DFT results

r²SCAN+rVV10 run on rhombohedral Co6NiPdSi8 (R3) (remark: doubtful: it includes the strain energy of another functional's geometry) finished: energy of mixing from Co3NiSi4 and Co3PdSi4 in the R3 structure = 1.499 meV/atom